Computed values

[GGA-PBEsol] Rb4CsH5 in R-3m: elastic stiffness c33 = 21.66 GPa, elastic stiffness c44 = 10.29 GPa, Poisson's ratio (Voigt–Reuss–Hill average) = 0.205, longitudinal sound speed in the polycrystalline material = 2.814 km s⁻¹, polycrystalline transverse sound velocity = 1.714 km s⁻¹, Debye temperature from elastic constants = 188.2 K
[GGA-PBEsol] tetragonal Al2CuLiSe4 in I-42m: elastic stiffness c33 = 75.92 GPa, elastic stiffness c44 = 28.76 GPa, Poisson's ratio (Voigt–Reuss–Hill average) = 0.319, longitudinal sound speed in the polycrystalline material = 4.554 km s⁻¹, polycrystalline transverse sound velocity = 2.348 km s⁻¹, Debye temperature from elastic constants = 280.2 K
[HSE] tetragonal BiZrSc in I4/mmm: elastic stiffness c33 = 166.8 GPa, elastic stiffness c44 = 36.70 GPa, Poisson's ratio (Voigt–Reuss–Hill average) = 0.304, longitudinal sound speed in the polycrystalline material = 4.078 km s⁻¹, polycrystalline transverse sound velocity = 2.163 km s⁻¹, Debye temperature from elastic constants = 249.2 K
[GGA-PBEsol] hexagonal InCu3Pd2 in P-62m: elastic stiffness c33 = 253.6 GPa, elastic stiffness c44 = 44.37 GPa, direction-averaged Drude plasma frequency = 7.061 eV, intraband plasma energy for polarisation parallel to the basal plane = 6.928 eV, Drude plasma frequency for light polarized along c = 7.319 eV, mean ρ_0 × λ over crystal directions = 8.545 10⁻¹⁶ Ω m²
[r²SCAN] tetragonal BiAgF4 in P4/mmm: elastic stiffness c33 = 106.0 GPa, elastic stiffness c44 = 17.87 GPa, Poisson's ratio (Voigt–Reuss–Hill average) = 0.355, longitudinal sound speed in the polycrystalline material = 4.053 km s⁻¹, polycrystalline transverse sound velocity = 1.924 km s⁻¹, Debye temperature from elastic constants = 260.3 K
[GGA-PBEsol] hexagonal Ga3Zn2Ca in P6/mmm: elastic stiffness c33 = 136.6 GPa, elastic stiffness c44 = 12.38 GPa, direction-averaged Drude plasma frequency = 7.548 eV, intraband plasma energy for polarisation parallel to the basal plane = 7.466 eV, Drude plasma frequency for light polarized along c = 7.709 eV, mean ρ_0 × λ over crystal directions = 9.617 10⁻¹⁶ Ω m²
[GGA-PBEsol] rhombohedral Ga2InBAs4 in R3m: elastic stiffness c33 = 165.3 GPa, elastic stiffness c44 = 36.68 GPa, Poisson's ratio (Voigt–Reuss–Hill average) = 0.270, hardness (Vickers, empirical estimate) = 5.907 GPa, longitudinal sound speed in the polycrystalline material = 4.790 km s⁻¹, polycrystalline transverse sound velocity = 2.689 km s⁻¹
[HSE] hexagonal Au2ScCdSi2 in P-6m2: elastic stiffness c33 = 126.0 GPa, elastic stiffness c44 = 46.99 GPa, Poisson's ratio (Voigt–Reuss–Hill average) = 0.302, longitudinal sound speed in the polycrystalline material = 4.285 km s⁻¹, polycrystalline transverse sound velocity = 2.284 km s⁻¹, Debye temperature from elastic constants = 289.6 K